First-principles data

TaSnS4 in Cmmm, at 3 GPa / SCAN / near-Fermi-level density of states (DOS, window half-width ≈ 0.2 eV): 0.246 states/eV per atom
LaRu₃Si₂ in No. 191 / PBE (remark: doubtful: it includes the strain energy of another functional's geometry) / enthalpy of formation: -0.60 eV atom⁻¹
HfVO₄ in No. 65, uniaxial strain ∥ [001]: +2.25% / r2SCAN / net magnetization: 0.17 μ_B/atom
RuSi in No. 216 / LDA / volume: 17.8 Å3/atom